Simulation summary

[PBE0-D3(BJ)//ωB97X-D3(BJ)] intermediate along the protonolysis pathway Ta(OH)3I2(g) + H2O(g) → Ta(OH)4I(g) + HI(g), singlet, whose only reacting bonds are the old H-O and the new Ta-O (remark: not checked against measurements): ΔH(298 K) relative to separated reactants = -27.7 kJ/mol
[r²SCAN] h-BN, (N_B + Be_B) complex, at the measured lattice, charge -1: B Bader charge (one atom, 3.8 Å from the defect center) = 2.21 e
[r²SCAN] cubic metallic rhodium (Rh) (space group Fm-3m), substitutional Cl atom, periodic simulation cell of 108 sites: second-highest elastic dipole eigenvalue = 6.9 eV, max. elastic dipole eigenvalue P_max = 7.3 eV
[rev-vdW-DF2] a-InGaZnO4 surface at a coverage of 6.9 OH/nm², band of the O-H stretch of weakly hydrogen-bonded OH bonded to two Zn (one mode per cell) at the reacting site after the step O-H* + MoO2Cl2 → O-MoO2Cl* + HCl, 1.2 nm² cell (remark: one small patch, and a learned potential made the glass; the product may have lower forms): mean bond length ⟨r⟩ of the stretching bonds = 0.977 Å
[LAK on r2SCAN+rVV10 geometries] HfS2 (P-3m1) with P on 2.08% of the S sites (6.2×10²⁰ cm⁻³), bulk layered crystal, periodic array of neutral dopants, at the undoped r2SCAN+rVV10 lattice, no spin-orbit coupling (remark: not checked against measurements; the valence band edge is ill-defined): energy shift on doping of the lowest component of the split valence band maximum in the minority-spin channel = -0.237 eV, minority-spin spectral weight of the lowest level of the split valence band edge = 18 %, ΔE_VBM (doped − undoped, 2nd-lowest sublevel, minority spin) = -0.033 eV, spectral weight of the next-to-lowest minority-spin level formed by the splitting of the top of the valence band = 54 %, shift of the third-lowest sublevel of the split valence band maximum upon doping, minority-spin channel = 0.698 eV, spectral weight fraction of the third-lowest component of the split valence band edge, minority spin = 21 %
[LAK with a full core hole on r2SCAN geometries] amorphous In-Ga oxide (In:Ga = 1:1), O atom (neighbours In at 2.05 Å (which has 4 O), In at 2.19 Å (5 O), In at 2.22 Å (6 O)), defect-free, quenched sample 6, 1 eV broadening, energy scale calibrated to ZnO's measured peak (remark: not checked against measurements; a learned potential made the glass): σ_peak (O K-edge absorption, 1st of 3 peaks) = 0.85 Mb, O K-edge XAS peak cross-section (peak 2 of 3) = 0.77 Mb, absolute height of the 3rd of 3 oxygen K-edge absorption peaks = 0.40 Mb
[optB88-vdW//rev-vdW-DF2] reaction Si2Cl6* → 2 SiCl3* on Si-terminated PtSi(011) (axes b < a < c) precovered with 3.8 CH2CHCH2 per nm², 1.58 nm² cell (remark: the same calculation in rev-vdW-DF2 missed its lab check on clean surfaces' barriers; the barrier may be too low, as DFT didn't follow the whole path; DFT didn't follow the whole path): energy barrier for the surface reaction from the adsorbed initial state = 1.13 eV, transition-state energy referenced to the vapor-phase reactant = 0.27 eV
[CCSD(T)//ωB97X-D3(BJ)] Ti(CH2)Cl3 + NH3 abstraction channel of the gas-phase Ti(CH3)Cl3 + NH2 reaction (remark: the same calculation in ωB97M-V missed its lab check on activation energies; its basis overbinds saddles with such heavy atoms, so the barrier is probably too low): ΔH‡ (298 K, doublet path, vs. separated reactants) = 28.7 kJ/mol
[ωB97M-V/C-PCM//B3LYP-D4] aqueous oxidation of the Si-Ge bond of Si(OH)2-Ge on an edge of a ten-atom cage cut from silicon and capped with H, as on a (100) face, with Si elsewhere (a cluster model of SiGe) by peracetic acid, 3 further explicit waters, etchant at 1 mol/L, multistep oxidation (remark: this method missed its lab check; ωB97M-V's barriers for Ge and SiGe are far above those from measured etch rates): maximum Gibbs energy rise from the reactants or any minimum to a later transition state at 25 °C = 80.7 kJ/mol, per-bond log10 TST rate (rate in s⁻¹) for 1 M etchant at T = 25 °C = -1.3
[r2SCAN+rVV10] initially clean Al(100) after adsorption of 18.9 S atoms per nm², 1.27 nm² cell (remark: a rebuilt layer, which a real surface needn't reach): mean atoms-in-molecules (AIM) charge by Bader partitioning for added S with Al coordination number 3 = -1.57 e, average S–Al bond length of added S bonded to 3 Al = 2.320 Å
[r2SCAN-D4/SMD//B3LYP-D4 with 12 explicit outer waters] ionization equilibrium [Fe(CH2N5)(H2O)5]⁺ ⇌ H⁺ + [Fe(CH2N5)(OH)(H2O)4] in aqueous media, ligand, in any protonation state: 5-aminotetrazolate (remark: the same calculation in ωB97M-V/SMD missed its lab check; the method's mean absolute error on like measurements is 2.6 log units): dissociation constant (pKa, 25 °C) = 6.3
[HSE06 on r2SCAN geometries] a-InGaZnO (In:Ga:Zn = 2:3:1), O atom (bonded to 1 In and 3 Ga; 2.92 Å from the defect) at an O vacancy (charge 0; the missing O was bonded to 1 In, 1 Ga and 2 Zn; nearest metals Ga at 1.3 Å, Zn at 1.8 Å, Zn at 1.9 Å, In at 2.4 Å and In at 3.3 Å) (remark: such values missed their lab check; a learned potential made the glass): ¹⁷O quadrupolar coupling constant C_Q = -2.56 MHz
[DFT-LDA] layered hexagonal Al0.75Sc0.25N alloyed with Zn and Zr (4.17% and 4.17% of the cation sublattice, respectively), flat layers imposed, stress-free, one quasi-random Al32Sc12Zr2Zn2N48 cell (remark: not checked against measurements): lattice constant a = 3.399 Å, unit-cell edge c = 4.250 Å
[HSE] Aurivillius-phase SrBi2Ta2O9 (space group Cmc21), Mo on Ta's site: E_ZPL (hole capture, initial charge 0) = 2.45 eV, structural relaxation energy after a defect of charge 0 captures a hole = 0.99 eV, average phonon energy ⟨ħω⟩ for hole trapping at a defect of charge 0 = 86 meV, lower bound on the Huang–Rhys factor S for hole capture in charge state 0 = 11.5, classical hole capture barrier from the configuration coordinate diagram (initial charge 0) = 0.54 eV, peak photon energy emitted if hole capture by the 0 charge state is radiative = 1.46 eV
[CCSD(T)//ωB97X-D3(BJ)] fragmentation of an isolated WCl5(SH) molecule into WCl5⁻ and SH upon electron attachment (remark: not checked against measurements; a large triples correction): Eth (thermochemical, 0 K) = -2.04 eV
[HISS + transition-state theory with a kT/h prefactor] V_O defect in the vicinity of the interface between Al2O3 and the In-terminated (001) surface of InP, 5.8 Å into the amorphous Al2O3 from interface 1, the upper cation-terminated (001) face of InP against Al2O3, total charge +1, reaction: H in the O vacancy → the vacancy + H on a nearby anion (remark: one path at one site in one model; not checked against measurements): log10 of the forward rate constant (s⁻¹) from the ZPE-corrected barrier at 125 °C = -17.3, log10 of the forward rate constant (s⁻¹) from the ZPE-corrected barrier at 400 °C = -4.7
[HSE] zinc-blende GaP, Hf_Ga center, charge 0, spin 1/2, about D2 symmetry, nucleus: Ga with 4 P at 2.35 to 2.37 Å, 3.92 Å from the atom with the most spin, mean of 4 alike (remark: the isotropic part lacks core polarization): ⁶⁹Ga isotropic hyperfine coupling = 217 MHz, anisotropic part (A∥ − a_iso)/2 of the ⁶⁹Ga hyperfine interaction = 4.67 MHz
[r2SCAN+rVV10] α-PbO2-type TiO2 with 1 V for Ti and 1 N for O in 16 formula units, lowest arrangement found, stress-free (remark: this method missed its lab check; these methods wrongly put other TiO2 phases below rutile; the α-PbO2-type cell's phonons weren't tested): E − E_rutile = -22.8 meV per formula unit
[r²SCAN] In solute at the Σ9 (111)/(-1-15)[1-10] asymmetric tilt GB in fcc Cu, substituting for Cu 1.2 Å from the boundary plane, one solute atom per 1.00 nm² (remark: this method missed its lab check): E_seg vs. substitutional solute in bulk Cu (E_seg < 0: segregation favored) = -0.41 eV
[r2SCAN with HSE06 band edges] ordered inverse spinel Zn2SnO4 (space group P4_122), Ni_Sn center, in the growth that favours it most, with chemical potentials relative to the elements of -1.42 eV for Ni and -3.41 eV for Sn (remark: a lower state may be missing; not checked against measurements): ΔEf(q = +2) with the Fermi energy at the VBM = 0.34 eV
[r²SCAN] amorphous In-Zn mixed oxide with a molar In-to-Zn ratio of 1:3, In atom (bonded to 6 O; 3.07 Å from the defect) at interstitial H (charge +1; as a hydroxyl; nearest metals Zn at 2.4 Å, Zn at 2.4 Å, Zn at 2.6 Å, Zn at 2.6 Å and In at 2.6 Å) (remark: not checked against measurements; a learned potential made the glass; without the cell's charged background, about 0.2 eV higher per unit of positive charge; with the core hole its sign may differ): In 1s binding energy shift without final-state effects, relative to the In average in the defect-free film = 0.19 eV, defect-induced initial-state shift in the In 1s binding energy of the same atom = -0.02 eV
[HSE06 on r2SCAN geometries] amorphous Ga-Zn mixed oxide with a molar Ga-to-Zn ratio of 1:5, O atom (bonded to 4 Zn; 3.89 Å from the defect) at an O vacancy holding two H (charge 0; as two H on metals; the missing O was bonded to 4 Zn; nearest metals Zn at 1.6 Å, Zn at 2.1 Å, Zn at 2.1 Å, Zn at 2.7 Å and Zn at 3.5 Å) (remark: such values missed their lab check; a learned potential made the glass; includes a lasting rearrangement of the glass): ¹⁷O quadrupolar coupling constant C_Q = 1.82 MHz
[HSE06 ΔSCF on r2SCAN+rVV10 geometries] SiO2(101) (α-cristobalite, single SiOH: 4.9 nm⁻²), O atom (in C2H6O3P; bonded to C and P; one of 2 alike) of the adsorbed product of the step O-H* + PO(OMe)3 → O-PO(OMe)2* + MeOH, coverage 0.61 per nm² (remark: its lab check passed, but had no case like this; the product may have lower forms): BE(O 1s) relative to E_vac of the surface prior to adsorption (single-line experimental calibration) = 539.32 eV, O 1s binding energy shift relative to the substrate peak = 1.37 eV
[HSE06 + transition-state theory with r2SCAN prefactors] H_i in amorphous In2O3, mean over sites (remark: a learned potential made the glass; not checked against measurements; in r2SCAN it would probably ionise first at some sites; a larger cell would probably lower r2SCAN's barrier at some sites): log₁₀ Γ (Γ in s⁻¹), minimum-barrier H hop between metal sites, charge -1, T = 100 °C = 3.4, log₁₀ Γ (Γ in s⁻¹), minimum-barrier H hop between metal sites, charge -1, T = 250 °C = 6.2, log₁₀ Γ (Γ in s⁻¹), minimum-barrier H hop between metal sites, charge -1, T = 400 °C = 7.7
[r²SCAN] InAl3P4 (space group P-43m), interstitial Pt, an ordered alloy: nearest-neighbour Pt–P distance, charge state +2 = 2.15 Å, nearest-neighbour Pt–P distance, charge state +1 = 2.22 Å, nearest-neighbour Pt–P distance, charge state 0 = 2.31 Å
[RPBE on r2SCAN geometries] Hf (space group P63/mmc), Mn migration by the vacancy mechanism, on Hf's site, paired with a vacancy of Hf (remark: the same calculation in r2SCAN missed its lab check on differences between solutes): diffusion activation energy at the equilibrium vacancy concentration = 3.11 eV, Ea for diffusion at constant cv = 0.86 eV
[r²SCAN] diamond-cubic Ge (space group Fd-3m), N on Ge's site next to Sb on Ge's site, at the measured lattice, charge 0, atom: Sb with 3 Ge at 2.61 to 2.62 Å and 1 N at 3.13 Å, part of the defect: ground-state Bader charge of Sb = 0.03 e
[r2SCAN+rVV10//rev-vdW-DF2] reaction SiH3N(CH3)2* → N(CH3)2* + SiH3* on Ni/Si-terminated NiSi(111) precovered with 3.5 N(CH3)2 per nm², 1.16 nm² cell (remark: the same calculation in rev-vdW-DF2 missed its lab check on clean surfaces' barriers; an adsorbed state may be short-lived; the barrier may be far too high, as the path may not begin at the reactant's lowest pose; the layer rearranges into a higher form than its reference, and a lower one may exist; getting through the layer probably has a higher barrier): energy barrier for the surface reaction from the adsorbed initial state = 0.53 eV
[optB88-vdW on rev-vdW-DF2 geometries] pristine Pt(111), ordered monolayer of the phosphonic acid C6H7O3P (R-PO(OH)2 → RPO3H* + ½ H2, R = phenyl) (remark: not checked against measurements; a small difference, which magnifies errors): differential reaction energy per molecule from 3.75 to 4.28 molecules/nm² (negative = favorable) = -1.0 eV
[HSE] wurtzite GaN, Pt_Ga center, charge +2, spin 1/2, about Cs symmetry, nucleus: Ga with 4 N at 1.93 to 2.02 Å, 3.27 Å from the atom with the most spin, mean of 2 alike (remark: the isotropic part lacks core polarization): ⁶⁹Ga isotropic hyperfine coupling = 10.9 MHz, anisotropic part (A∥ − a_iso)/2 of the ⁶⁹Ga hyperfine interaction = 2.55 MHz
[rev-vdW-DF2] solid Pt(C11H21N2)(allyl) (C11H21N2 has SMILES CC(=CC(C)=NC(C)C)[N-]C(C)C), molecular crystal, space group P21/c, 4 formula units per primitive cell, hypothetical packing copied from the Pd analogue (remark: this method missed its lab check on differences between like compounds; this functional's sublimation energies depend on the pseudopotentials): static energy of sublimation ΔE_sub, phonons and molecular vibrations excluded = 122.4 kJ/mol, approximate solid-to-gas enthalpy change at 298 K (static energy change − 2RT) = 117.5 kJ/mol, cohesive energy of the crystal relative to unrelaxed molecules = 123.6 kJ/mol, energy change on relaxing an isolated molecule from its crystal geometry = -1.2 kJ/mol
[one-shot HSE06 on r2SCAN+rVV10 orbitals and geometries] a free-standing (111) film of 3 cation layers cut from monoclinic (P21/c) HfO2, with 4 × (O replaced by 2 F) on each face per 49 Å² cell (remark: not checked against measurements): specific surface energy (mean of both faces, relative to the crystal and free HF and H2O at 0 K) = -0.69 J m⁻², relative energy ΔE with the bulk m-phase (P21/c) and isolated HF and H2O at 0 K as reference states = -348.7 meV per cation, oxygen-to-fluorine substitution energy of the bare film per O replaced by 2 F (reactant HF, byproduct H2O, negative if favorable) = -1.535 eV, ionization potential change ΔI compared with the bare slab (bulk valence band top to vacuum level, both faces averaged) = 2.66 eV